DFT results

According to r2SCAN+rVV10, a surface Ni atom (bonded to 4 Si, and to Cl of the adsorbate; 0.2 Å above the adsorbate-free surface's top heavy atom) beside intact adsorbed AlMeCl2 on bare Pnma-NiSi(010) (shortest cell edge along b) (coverage 0.89 per nm²) (remark: the thin slab distorts; the surface is metastable, as it has a lower form; at best metastable, as a reacted form is lower) has a d_min(Ni–Si) of 2.24 Å, a longest Ni-Si bond distance of 2.37 Å and a Ni–Cl(ads) bond length of 2.38 Å.